Task: estimate the PBEsol result for Al3AsSb2(100) surface (space group I-4m2) (d_slab = 10.6 Å).
Answer: surface energy σ 0.66 J m-2